compound  space group  system  method  remark  γ_surf [J/m²]
Sr₇In₃N₂  No. 65  (151) facet  r²SCAN  -  0.68
CsBiMnCl₆  No. 149  (2-1-14) facet  r2SCAN+U+rVV10  perhaps lowered by a distortion  0.25
Cu2SnTe3  Imm2  (011) surface  r2SCAN+rVV10  -  0.49
Sr3CaSi8  R32  (02-21) surface  r²SCAN  -  0.89
KInTe₂  No. 140  (301) facet  r²SCAN  -  0.27
TiMoB  No. 63  (150) facet  r²SCAN  -  2.97
Ti₄MoTe₄  No. 87  (130) facet  r2SCAN+rVV10  -  0.56
Ag₂HgGeSeS₃  No. 8  (001) facet  r²SCAN  -  0.28
Hf₂GaC  No. 194  (10-11) facet  r2SCAN+rVV10  -  2.44
lanthanum gallium garnet  No. 230  (110) facet  r²SCAN  may be polar  1.56
BaCu2Se2  Pnma  (210) surface  r²SCAN  -  0.48
nickel metavanadate  No. 14  (110) facet  r2SCAN+U  -  0.64
calcium nickel nitride  No. 131  (102) facet, no spin  r²SCAN  -  1.54
Nb₃P  No. 223  (321) facet  r²SCAN  -  2.00
CsZn₄P₃  No. 123  (001) facet  r2SCAN+rVV10  may be polar  0.98
Ag3Hg2In3Te8  P-4  (001) surface  r2SCAN+rVV10  -  0.24